{"compound": "low-density amorphous structure of InGaZnO4 at 4.75 grams per cubic centimetre", "system": "O atom (bonded to 2 In, 1 Ga and 1 Zn at 1.87 to 2.46 Å), defect-free, quenched sample 3", "method": "LAK on r2SCAN geometries", "remark": "such values missed their lab check; a learned potential made the glass", "¹⁷O quadrupole coupling constant (C_Q) [MHz]": 3.76}